Computed values

When Na2HgO2 (I4/mmm) is calculated with HSE06, on the structure from r²SCAN, the optical dielectric constant ε_∞ calculated with HSE06 is 3.26.

We ran r²SCAN on monoclinic Fe(SeO4)F (C2/c) and found that its volume is 12.8 A^3/atom.

We ran r²SCAN on cubic LiBa2IO6 (Fm-3m) and found that its theoretical density is 6.08 g cm⁻³, its ΔE vs. competing phases is -43 meV atom⁻¹ and its cohesive energy is 4.42 eV per atom.

We ran r²SCAN on c-HfO2 and found that its formation energy per atom is -3.76 eV per atom. Measurements on HfO2 (phase not stated) find a formation enthalpy of -1110 kJ/mol.

When Tl2C2O4 (P21/c) is calculated with r²SCAN+rVV10, the theoretical density is 6.76 g cm⁻³, the ΔE vs. competing phases is 39 meV atom⁻¹ and the cohesive energy is 5.09 eV per atom.

We ran HSE06 on trigonal BaMgCdP2 (P3m1) and found that its calculated VBM–CBM gap is 1.70 eV.

When cubic CrSeCl (F-43m) is calculated with PBE, the volume is 22.7 A^3/atom.

When tetragonal AgBiOBr2 (P4/nmm) is calculated with r²SCAN+rVV10, the magnetic moment is 0.00 Bohr magnetons per atom.

We ran r²SCAN+U on beta-CrO(OH) (Pmn2_1) and found that its formation energy per atom is -1.92 eV per atom. When Cr2O3(H2O) (phase not stated) is measured, the formation enthalpy is -360 kcal/mol, or -1.95 eV/atom (298 K).

When SrCeN2 (Pmm2) is calculated with HSE06, the calculated VBM–CBM gap is 0.65 eV.

When triclinic Ag3F8 (P-1) is calculated with r²SCAN, the relative mass loss Δm/m_0 for the first F2 release step is 2.2 %.

When tetragonal MnRhPtZn (P4mm) is calculated with PBEsol, the theoretical density is 12.79 g cm⁻³ and the total DOS at the Fermi energy is 0.30 per eV per atom.